DFT results

Crystal  Space group  Case  Method  Remark  Result
chlorine substituting for nickel at the Σ5 (310)[001] symmetric tilt grain boundary in fluorite NiSi2  -  one solute per 0.92 nm² of boundary area  DFT-PBEsol  not checked against measurements; a lower, rearranged form isn't counted; the fracture surfaces are metastable; the cut leaves faces that lie above the crystal's plain ones  Rice-Wang change in the work of separation per solute atom (negative if embrittling) (solute left where the cleavage finds it) -1.57 eV
W(110) + (2×1)-O(3-fold hollow) at θ = 1/2  -  (cyclopentadienyl)tris(dimethylamido)hafnium adsorbed, 1.13 nm² supercell  r2SCAN+rVV10  crowded by its periodic images  shortest distance from the molecule's Hf to the surface's O 2.24 Å; shortest distance from the molecule's N to the surface's W 2.26 Å; elongation of the molecule's most stretched Hf-N bond on adsorption 17 %; net Bader charge of the adsorbed molecule 0.31 e
H-terminated Si(001)-(2×1) under +1.5% biaxial strain  -  neutral C atom on Si's site, 2.44 nm² surface cell  RPBE//r2SCAN+rVV10  r2SCAN+rVV10 missed its lab check  segregation energy from the ninth atomic layer to the top atomic layer (negative if favourable) -1.04 eV; segregation energy from the ninth atomic layer to the second atomic layer (negative if favourable) -0.46 eV; segregation energy from the ninth atomic layer to the third atomic layer (between the dimer rows) (negative if favourable) 0.44 eV; segregation energy from the ninth atomic layer to the third atomic layer (under a dimer row) (negative if favourable) -0.60 eV; segregation energy from the ninth atomic layer to the fourth atomic layer (between the dimer rows) (negative if favourable) 0.28 eV; segregation energy from the ninth atomic layer to the fourth atomic layer (under a dimer row) (negative if favourable) -0.42 eV
the reaction BHCl* → BCl* + H* on Mo(110)  -  -  harmonic transition-state theory on rev-vdW-DF2  this method missed its lab check on barriers  log10 of the forward rate constant in s⁻¹ (200 °C) 11.1; log10 of the forward rate constant in s⁻¹ (300 °C) 11.5; log10 of the forward rate constant in s⁻¹ (400 °C) 11.7; log10 of the backward rate constant in s⁻¹ (300 °C, per site at unit coverages) 9.9
Y-doped polar orthorhombic Hf0.5Zr0.5O2 (Pca2₁) with Y on 18.8% of cation sites and charge-compensating vacancies on 4.69% of O sites  -  0 GPa, Hf13Zr13Y6O61 quasirandom supercell, single configuration  DFT-PBEsol  not checked against measurements; the polar phase is strongly distorted; a more distorted form of the stress-free polar phase is lower  Hill bulk modulus 197 GPa; Hill shear modulus 85 GPa
otherwise hydrogen-covered silicon (001)-(2×1) surface  -  reaction SiH3* + H* → SiH2* + H2(g) (elimination from an adsorbed fragment; the group's H leaves with the other site's H) at the two atoms of one dimer (Ge-SiH3 and Ge-H), 2.36 nm² surface cell  transition-state theory on r2SCAN+rVV10  not checked against measurements; a spin crossing wasn't calculated  log10 of the rate constant of crossing the barrier in s⁻¹ (400 °C) -3.4; log10 of the rate constant of crossing the barrier in s⁻¹ (600 °C) 0.7; log10 of the rate constant of crossing the barrier in s⁻¹ (800 °C) 3.3; log10 of the rate constant of crossing the barrier in s⁻¹ (1000 °C) 5.1
monoclinic ZrO2  P21/c  Sn on Zr's site, charge -2  DFT-r2SCAN  -  Bader charge of O (one atom 2.1 Å from the defect's centre) -1.30 e; Bader charge of O (one atom 2.2 Å from the defect's centre) -1.29 e; Bader charge of O (one atom 2.3 Å from the defect's centre) -1.30 e; Bader charge of O (mean over 3 atoms 2.5 Å from the defect's centre) -1.33 e; Bader charge of O (one atom 2.6 Å from the defect's centre) -1.34 e; Bader charge of Zr (one atom 3.3 Å from the defect's centre) 2.63 e
gas-phase dissociative ionization e⁻ + Mo(dmae)2 → Mo(dmae) + dmae⁺ (rearranged) + 2 e⁻  -  dmae: 2-dimethylaminoethoxo  B2GP-PLYP-D3(BJ)//ωB97X-D3(BJ)  not checked against measurements; a ground state's spin is unsure  thermochemical threshold energy at 0 K 10.12 eV
aqueous-phase [WO2(H3SiO4)2(H2O)2]  -  octahedral, singlet, ligand bound by 2 O, protonated at O ×6; ligand, in any protonation state: silicate  ωB97M-V/SMD//B3LYP-D4 with 12 explicit outer waters  -  total intrinsic atomic orbital charge on the outer waters 0.17 e
an isolated pair of neutral Mg and Rh atoms  -  lowest electronic state found, spin-unrestricted  scalar-relativistic LDA  unlike r2SCAN's  net number of unpaired spins (0.7 Å apart) 1
tetragonal polymorph of ZrO2 (P42/nmc) with cerium replacing 6.25% of the host cations  -  epitaxially strained to the (111) plane of the polar phase at -1% biaxial strain, in its own lowest-energy orientation, single Zr30Ce2O64 SQS  DFT (LDA)  not checked against measurements  calculated band gap (counting any defect levels) 2.59 eV
interstitial Cu in amorphous GeSe  -  charge state 0, averaged over cells  DD-PBE0 on r2SCAN geometries  not checked against measurements; a learned potential made the glass; charge or spin leaves the guest in some cells  barrier to migrate 10 Å from its lowest site 0.81 eV
MoSi2  I4/mmm  glide by [100] on the (011) slip plane, glide-plane interlayer distance 0.97 Å, biaxially stretched by 2% parallel to the slip plane  DFT-r2SCAN  not checked against measurements  unstable stacking fault energy (relaxed only along the normal) 1815 mJ/m²; fraction of the slip at the energy's maximum (relaxed only along the normal) 0.5; greatest restoring stress (relaxed only along the normal) 18.98 GPa
isolated Br⁰–Pt⁰ atom pair  -  lowest state found, impact parameter b = 0, vs. Ecm  scalar-relativistic r2SCAN  not checked against measurements; lacks spin-orbit coupling, which matters here  distance of closest approach (at 1 eV) 1.790 Å; distance of closest approach (at 3 eV) 1.726 Å; distance of closest approach (at 10 eV) 1.592 Å; distance of closest approach (at 30 eV) 1.406 Å; distance of closest approach (at 100 eV) 1.163 Å
monoclinic (P21/c) HfO2 with La on 12.5% of the cation sites and W on 6.25% of the cation sites  -  stress-free, one quasi-random Hf26La4W2O64 cell  DFT-r2SCAN  not checked against measurements; the monoclinic phase is strongly distorted  shortest edge of the pseudocubic cell 5.141 Å; middle edge of the pseudocubic cell 5.213 Å; longest edge of the pseudocubic cell 5.497 Å
(001)-oriented rock-salt SrO/BaO superlattice  -  (m, n) = (3, 1) cation layers, stress σ = 0, space group P4/mmm  DFT-PBEsol  not checked against measurements  lowest zone-center optical phonon (16-atom cell, no LO-TO splitting) 59 cm-1; highest zone-center optical phonon (16-atom cell, no LO-TO splitting) 419 cm-1
bare Co(0001)  -  surface Co atom (bonded to H and 9 Co, and to C of the adsorbate; 0.1 Å above the adsorbate-free surface's top heavy atom) beside reacted RuCp2 (split into C10H9Ru (on Co) and H (on Co)), coverage 1.19 per nm²  r2SCAN+rVV10  other products may be lower  bond length Co-H 1.78 Å; shortest bond length Co-Co 2.45 Å; longest bond length Co-Co 2.50 Å; bond length Co-C (to the adsorbate) 2.22 Å
bilayer of MoSSe (Se-Mo-S from the bottom) on MoSe2 midway between AbA BcB and AbA CaC stacking  -  stacking listed bottom to top, anions in uppercase, layers strained to a common in-plane lattice constant  HSE06-D3(BJ) on r2SCAN+rVV10 geometries  not checked against measurements  electrostatic potential step (vacuum above minus below) -770.3 mV
bond-breaking step that turns adsorbed Ti(NH)I3 into adsorbed TiNI3 plus hydrogen adatom on N/Ti-terminated TiN(100)  -  -  harmonic transition-state theory on r2SCAN+rVV10//rev-vdW-DF2  the same calculation in rev-vdW-DF2 missed its lab check on barriers  log10 of the forward rate constant in s⁻¹ (200 °C) -3.1; log10 of the forward rate constant in s⁻¹ (300 °C) -0.3; log10 of the forward rate constant in s⁻¹ (400 °C) 1.6; log10 of the backward rate constant in s⁻¹ (300 °C, per site at unit coverages) 6.3
gas-phase dissociative ionization e⁻ + Si(iPr)F2 → Si(iPr)F + F⁺ + 2 e⁻  -  -  B2GP-PLYP-D3(BJ)//ωB97X-D3(BJ)  not checked against measurements  thermochemical threshold energy at 0 K 22.62 eV
amorphous Si3N4 with surface densities of 4.3 NH2 and 4.3 NH per nm²  -  reaction N-H* + Ru(EtCp)(NC4H4) → N-Ru(EtCp)* + pyrrole (Ru(EtCp)(NC4H4) = (ethylcyclopentadienyl)(pyrrolyl)ruthenium) at a full inhibitor layer of acetylacetone (enol) (bound by Hacac + NH2* → C5H7O2* + NH3; 3.4 per nm²), less one molecule per cell,, in-plane cell area 1.16 nm², pressure of the gas 10 Pa  transition-state theory on rev-vdW-DF2//r2SCAN+rVV10  not checked against measurements; its edge-sharing tetrahedra may be unusually reactive; one patch of a glass that a learned potential made; the slab has a lower form; with estimated vibrations  log10 of the net rate per site in s⁻¹, ignoring competing reactions (150 °C) -22.1; log10 of the net rate per site in s⁻¹, ignoring competing reactions (250 °C) -18.2; log10 of the net rate per site in s⁻¹, ignoring competing reactions (350 °C) -15.6
gas-phase ligand-exchange reaction SiHCl3 + SiH2Cl2 → SiCl4 + SiH3Cl  -  -  ωB97X-D3(BJ)  -  Si-Cl distance (new bond in the first product) 2.02 Å; Si-Cl Mayer bond order (new bond in the first product) 1.25; Hirshfeld charge on the Si in the first product 0.34 e; Si-H distance (new bond in the second product) 1.48 Å; Si-H Mayer bond order (new bond in the second product) 0.95; Hirshfeld charge on the Si in the second product 0.34 e
CCHCHCC(ads) → CHCHC(ads) + C2(ads) on RuAl(100) with Al termination  -  -  harmonic transition-state theory on rev-vdW-DF2  this method missed its lab check on barriers  log10 of the forward rate constant in s⁻¹ (200 °C) 2.8; log10 of the forward rate constant in s⁻¹ (300 °C) 4.7; log10 of the forward rate constant in s⁻¹ (400 °C) 6.1; log10 of the backward rate constant in s⁻¹ (300 °C, per site at unit coverages) 8.5
C  Fd-3m  C vacancy next to a H interstitial defect, charge -1, spin 1, about C3v symmetry, nucleus: C with 4 C at 1.50 to 1.55 Å, 1.5 Å from the atom with the most spin, mean of 6 alike  PBEsol on HSE06 geometries  -  isotropic ¹³C hyperfine coupling a -4.64 MHz; axial ¹³C hyperfine coupling b (A∥ = a + 2b) 1.11 MHz; net spin on the atom (in its Voronoi cell) 0.010 electrons